crystal & space group & case & theory & result \\
\hline
SrCaO2 & P-3m1 & P-3m1 ordering, 25% unlike pairs & M06-2X & computed band gap 7.21 eV \\
A15 V3Si & - & sheared by +2.25% between the [110] and [001] axes & PBEsol+DMFT & largest lasting moment of a d shell in the paramagnet 0.309 μB; largest instantaneous moment of a d shell 1.874 μB; mass enhancement of the quasiparticles 1.301 \\
Na2SrSe2 & P-3m1 & (11-20) biaxial strain, ε = +2% & r2SCAN & mean electron effective mass 0.25 m_e \\
Ti5Mo3 & P4/mmm & - & HSE06 & volume 16.3 Å³/atom \\